Simulation summary

Within transition-state theory on RPBE-D3(0) on r2SCAN+rVV10 geometries, an isolated Cl₂ molecule on unsupported graphene with a V_6 pore (one hexagon removed) lined by 6 N atoms in place of C (remark: not checked against measurements; rough, by a factor of ten or more; no tunnelling) is found to have a log₁₀ of the per-pore translocation rate in s⁻¹ from gas at 25 °C and 1 bar of -14.1 and a log₁₀ of the per-pore translocation rate in s⁻¹ from gas at 400 °C and 1 bar of -3.6.